the gas-phase abstraction Mo(PhEt)2 + H → Mo(cyclo[C(CHCH3)CHCHCHCHCH])(PhEt) + H2 (PhEt: ethylbenzene) was studied in transition-state theory with Eckart tunneling on PBE0-D3(BJ)//ωB97X-D3(BJ) (remark: not checked against measurements), where its log10 of the rate constant in cm³ molecule⁻¹ s⁻¹ (100 °C, high-pressure limit) equals -11.8, its log10 of the rate constant in cm³ molecule⁻¹ s⁻¹ (200 °C, high-pressure limit) equals -11.5, its log10 of the rate constant in cm³ molecule⁻¹ s⁻¹ (300 °C, high-pressure limit) equals -11.2 and its log10 of the rate constant in cm³ molecule⁻¹ s⁻¹ (400 °C, high-pressure limit) equals -11.0.
Within ωB97M-V//ωB97X-D3(BJ), gaseous TiBr4 (name: titanium tetrabromide) (remark: not checked against measurements; unsure, as CCSD(T) disagrees) is found to have a vertical electron affinity of 2.77 eV, an adiabatic electron affinity of 3.28 eV and an anion vertical detachment energy of 3.65 eV.
Within transition-state theory on r2SCAN+rVV10, the reaction Hf(NMe2)4 → Hf(NMe2)3* + NMe2* (Hf(NMe2)4 = tetrakis(dimethylamido)hafnium) on clean, unfunctionalized surface of amorphous HfO2 (1.19 nm² cell, gas at 10 Pa) (remark: this method missed its lab check on sticking probabilities; one patch of a glass that a learned potential made; other bonds change too; the adsorbed molecule has a nearly broken bond) is found to have a Arrhenius activation energy of the reaction from the adsorbed state (250 °C) of 0.41 eV, a log10 of the prefactor of the reaction from the adsorbed state in s⁻¹ (250 °C) of 13.4 and a log10 of the rate constant of the reaction from the adsorbed state in s⁻¹ (250 °C) of 9.5.
Within r2SCAN+rVV10, H2S on clean β-Mo2N(001) (coverage 0.69 per nm², intact) (remark: this method missed its lab check; the surface is metastable, as it has a lower form; at best metastable, as a reacted form is lower in r2SCAN+rVV10; a bond of the surface opens) is found to have an adsorption energy (negative if bound) of -1.04 eV.
the aqueous equilibrium [CeCl(H2O)7]²⁺ + Cl⁻ ⇌ [CeCl2(H2O)7]⁺ was studied in r2SCAN-D4/SMD//B3LYP-D4 with no outer waters (remark: the same calculation in ωB97M-V/SMD missed its lab check; the method's mean absolute error on like measurements is 8.8 log units; Ce's f orbital was held fixed, which can move it by several kJ/mol), where its log10 of the binding constant at 25 °C equals 4.8.
Within DFT (r2SCAN), interstitial Ti (Ti(i)) in ordered Ge0.25Si0.75 (space group P-4m2) (an ordered alloy) is found to have a distance from the Ti atom to its nearest neighbour, Si (charge +1) of 2.49 Å and a distance from the Ti atom to its nearest neighbour, Si (charge 0) of 2.47 Å.
Within RPBE//rev-vdW-DF2, the reaction C6H6* + O* → cyclo[CCHCHCHCHCH]* + OH* on Ru(10-11) (remark: not checked against measurements) is found to have a reaction energy (each species adsorbed separately) of 0.57 eV.
the gas-phase reaction NBr3 → NBr2 + Br was studied in a collision-limit estimate on ωB97M-V//PBE0-D3(BJ) (remark: not checked against measurements), where its log10 of an upper bound on the high-pressure rate constant in s⁻¹ (200 °C) equals 5.0, its log10 of an upper bound on the high-pressure rate constant in s⁻¹ (300 °C) equals 7.1 and its log10 of an upper bound on the high-pressure rate constant in s⁻¹ (400 °C) equals 8.5.
Sn on P's site in zinc-blende InP (space group F-43m) (charge -1, no free-carrier scattering, 1e20 defects/cm³) was studied in r2SCAN + T-matrix and Boltzmann transport (remark: this method missed its lab check on dopants that give free carriers; the defect's scattering is probably a little low), where its lattice thermal conductivity at 300 K (free paths limited by boundaries to 20 nm) equals 3.75 W/(m K), its lattice thermal conductivity at 300 K (free paths limited by boundaries to 100 nm) equals 8.15 W/(m K) and its lattice thermal conductivity at 300 K (free paths limited by boundaries to 1000 nm) equals 15.6 W/(m K).
Within r2SCAN with HSE06 band edges, interstitial Au (Au(i)) in zincblende Ge0.5Si0.5 (in the growth that favours it most, with chemical potentials relative to the elements of -0.02 eV for Au) (remark: a lower state may be missing; not checked against measurements) is found to have a formation energy with Fermi level at valence band top (charge +1) of 2.33 eV, a formation energy with Fermi level at valence band top (charge 0) of 3.04 eV and a formation energy with Fermi level in mid gap of 2.88 eV.
Within r2SCAN-D4//ωB97X-D3(BJ), the gas-phase ligand exchange RhCl(PF3)2 + AlH(CH3)2 → RhH(PF3)2 + Al(CH3)2Cl (remark: not checked against measurements) is found to have a reaction enthalpy at 298 K of -68.7 kJ/mol.
a substrate-free ZrO2 film 6 cation layers thick, cut parallel to the (110) plane of the tetragonal P42/nmc crystal (indexed on a 3.6 × 3.6 × 5.2 Å cell, with 2 NH3 taken up on each face per 26 Å² cell) was studied in r2SCAN+rVV10 (remark: not checked against measurements; it may have no barrier to the lower form; only metastable), where its mean bond length of O bound to 4 cations (at the surface) equals 2.23 Å, its mean Bader charge of O bound to 4 cations (at the surface) equals -1.35 e, its mean bond length of OH bound to 2 cations (at the surface) equals 2.20 Å and its mean Bader charge of OH bound to 2 cations (at the surface) equals -0.74 e.
Within r2SCAN + one-dimensional multiphonon theory with HSE06 coupling, Ge on the N site (GeN) in wurtzite gallium mononitride (space group P6_3mc) (net spin 0 μB at charge +5 and 1 μB at charge +4, in a metastable form at charge +4) (remark: it has rearranged away from the named sites; the same atoms are lower as another defect; one charge is never the lowest (negative U); an unsure charge correction; from an extrapolated curve; other routes probably dominate; such values missed their lab check badly, and real capture can be far faster) is found to have a direct multiphonon capture cross-section at 300 K (electron capture at charge +5) of 4.7e-17 cm².
CHF3 adsorbate on the (101) surface of α-cristobalite SiO2 bearing 2.4 Me3SiO– and 2.4 OH groups per nm² (coverage 0.61 per nm², intact) was studied in r2SCAN+rVV10 (remark: not checked against measurements; one of several forms of this termination), where its adsorption energy (negative if bound) equals -0.41 eV.
MoCl5 adsorbed on a full inhibitor layer of 1,2,4-triazole (bound by triazole → C2H2N3* + ½ H2; 5.6 per nm²), less one molecule per cell, on clean TiN(100) surface (1.78 nm² cell) was studied in r2SCAN+rVV10, where its shortest distance from the molecule's Mo to an inhibitor's N equals 2.25 Å, its height of the precursor's Mo above the undisturbed layer's top heavy atom equals 1.9 Å and its net Bader charge of the adsorbed molecule equals -0.19 e.
The reaction GeH4(g) → GeH3* + H* (dissociative adsorption) at the two atoms of one dimer (bare Si and bare Si) on bare Si(001)-2×1 surface (2.36 nm² cell) was studied in transition-state theory on RPBE//r2SCAN+rVV10 (remark: r2SCAN+rVV10 missed its lab check on barriers), where its log10 of the rate of crossing the barrier in s⁻¹ (from the gas at 1 Torr, per free site, 400 °C) equals 0.1, its log10 of the rate of crossing the barrier in s⁻¹ (from the gas at 1 Torr, per free site, 600 °C) equals 0.8, its log10 of the rate of crossing the barrier in s⁻¹ (from the gas at 1 Torr, per free site, 800 °C) equals 1.3 and its log10 of the rate of crossing the barrier in s⁻¹ (from the gas at 1 Torr, per free site, 1000 °C) equals 1.6.